Calculated properties

| Formula | Symmetry | System | Method | Remark | Result |
|---|---|---|---|---|---|
| m-hafnium oxide | - | substitutional tantalum on the hafnium site adjacent to substitutional scandium on the hafnium site, most favourable atomic arrangement for each defect charge | HSEsol | its two charges lie on unlike sites or axes; not checked against measurements | trap level Et − Ev (+1/0) 0.32 eV; d(ET − EV)/dp, +1/0 level 3 meV/GPa; pressure coefficient of the depth of the (+1/0) charge transition level below the conduction band edge 8 meV/GPa |
| hexagonal gallium nitride | - | nitrogen vacancy adjacent to substitutional manganese on the gallium site, spin-polarized, total moment 4 μB at charge state +3 and 3 μB at charge state +2 | hybrid DFT (HSE06) | - | trap level Et − Ev (+3/+2) 0.40 eV; trap depth Ec − Et (+3/+2) 2.81 eV |
| tetragonal strontium titanate | I4/mcm | substitutional aluminum on the titanium site, spin-polarized, total moment 2 μB at charge state +1 and 1 μB at charge state 0 | hybrid DFT (HSE06) | one charge is never the lowest (negative U); depends on the cell's size; the host itself traps this carrier about as well; may include a distortion of the host itself | trap level Et − Ev (+1/0) 0.35 eV; trap depth Ec − Et (+1/0) 3.01 eV |
| zircon-type ZrSiO4 | - | substitutional phosphorus on the silicon site, spin-polarized, total moment 0 μB at charge state +1 and 1 μB at charge state 0 | DD-r2SCAN | one charge is never the lowest (negative U) | trap level Et − Ev (+1/0) 6.58 eV; trap depth Ec − Et (+1/0) 1.09 eV |
| HZO | P21 | substitutional lanthanum on the zirconium site, alloy with an ordered atomic arrangement | DD-RSH-CAM | less sure for a partly filled d or f shell; this method missed its lab check | trap level Et − Ev (+1/-1) 1.55 eV; trap depth Ec − Et (+1/-1) 5.17 eV |
| diamond cubic Si | Fd-3m | In on Si's site next to Se on Si's site, in its lowest form at each charge | hybrid DFT (HSE06) | - | trap level Et − Ev (+1/0) 0.93 eV; d(ET − EV)/dp, +1/0 level -5 meV/GPa; pressure coefficient of the depth of the (+1/0) charge transition level below the conduction band edge -13 meV/GPa |
| zinc-blende gallium antimonide | - | substitutional chromium on the gallium site, spin-polarized, total moment 3 μB at charge state 0 and 4 μB at charge state -1 | hybrid DFT (HSE06) | may be a broken-symmetry spin state | trap level Et − Ev (0/-1) 0.24 eV; trap depth Ec − Et (0/-1) 0.53 eV |
| B4C | Cm | interstitial Ag | G0W0@r2SCAN + r2SCAN relaxation energies | a lower state may be missing; less sure for a partly filled d or f shell; a charge may not be stable; the host's gap may be too narrow; the guest may have taken a host atom's site; not converged with the cell's size; not checked against measurements | trap level Et − Ev (-1/-2) 3.47 eV; trap level Et − Ev (-2/-3) 3.40 eV |